Calculated properties

Bi2SbGaS6 [R3m]; rVV10; m_h* (harmonic average over directions) 0.804 mₑ
Al2ZnSe4 [R-3m], +3% (0001) biaxial strain; rev-vdW-DF2; m_h* (harmonic average over directions) 0.745 mₑ; strain energy 14.70 meV/atom; mean in-plane stress σ_∥ (positive = tensile) 3.215 GPa
AuCuSc4Hf2 [Pmmm], applied [010]–[001] shear of +1.5%; r2SCAN; electronic density of states near the Fermi level (within about 0.2 eV) 1.001 states/eV per atom; strain energy 0.708 meV/atom; τ 0.765 GPa
ScY2BN4 [I-4m2]; r2SCAN; median energy of optical excitations 3.370 eV
V2ZrS [Cmcm]; PBEsol; volume 14.3 Å³ per atom
Ni6ZnIn [P-6m2], no spin; WC; calculated band gap 0.00 eV
LuOF [R-3m], in the unit cell of DyOF; PBEsol; ⟨d_NN⟩ 2.293 Å; mean distance between the lutetium site and the 8 closest atoms 2.343 Å
Mo3Ag [Pm-3n]; r2SCAN; calculated band gap 0.00 eV
ZnHg2STe2 [I-4m2]; PBEsol; bulk modulus B 50 GPa
Cu4Co2Ni5 [Cm]; HSE06; total magnetic moment per atom 0.71 μ_B/atom
GaSiGe2C3N [Pm]; TASK; calculated E_g (direct) 3.898 eV
GaHg2CsTe4 [I222]; r2SCAN; elastic-constant Debye temperature T_D 107.8 K
CS2 [P4_2/mnm]; r²SCAN+D3(BJ); volume 26.6 Å³ per atom
TiSTe [P2/m]; LDA; enthalpy of formation -1.16 eV per atom
RuIrMnTi [P4/nmm]; r2SCAN; volume 14.3 Å³ per atom
Bi2SnAgTe4 [P2/m], P = 2 GPa; WC; electronic density of states near the Fermi level (within about 0.2 eV) 0.582 states/eV per atom